When LiLaRu₂O₆ (P4/mmm) (under 10 GPa pressure) is calculated with PBE, the a-axis lattice constant is 3.890 Å, the unit-cell parameter c is 7.597 Å, the volumetric mass density is 6.415 g/cm^3, the average nearest-neighbor distance is 2.064 Å, the shortest La nearest-neighbour distance is 2.603 Å and the longest La–neighbour distance in the first coordination sphere is 2.750 Å.
We ran PBE on BaSrTi2O6 (Amm2) and found that its a-axis lattice constant is 7.918 Å, its cell parameter along the b axis is 5.692 Å, its unit-cell parameter c is 5.727 Å, its volumetric mass density is 5.362 g/cm^3, its average nearest-neighbor distance is 2.062 Å and its shortest Ba nearest-neighbour distance is 2.777 Å.
When zinc gallium selenide (Ama2) ((001)-plane biaxial strain: -0.5%) is calculated with PBEsol, the a-axis lattice constant is 7.742 Å, the cell parameter along the b axis is 7.731 Å, the unit-cell parameter c is 10.95 Å, the volumetric mass density is 5.279 g/cm^3, the average nearest-neighbor distance is 2.403 Å and the shortest Se nearest-neighbour distance is 2.366 Å. Measurements on unstrained ZnGa2Se4 (phase not stated) find a density of 5.21 g/cm³ (structure assignment uncertain).
When ordered NaCl₀.₆I₀.₄ (C2/m) is calculated with PBE, the a-axis lattice constant is 14.10 Å, the cell parameter along the b axis is 4.284 Å, the unit-cell parameter c is 10.55 Å, the volumetric mass density is 2.843 g/cm^3, the average nearest-neighbor distance is 2.898 Å and the conventional unit cell angle β is 119.5 °.